According to SevenNet-l3i5 (machine-learned potential), tetragonal Zr₃NbO₈ (I4/mmm) has a heat of formation of -3.0 eV per atom.